SCAN predicts that Sn2Ca in R-3m (remark: doubtful: it includes the strain energy of another functional's geometry) has a ΔHf of -0.5 eV/atom.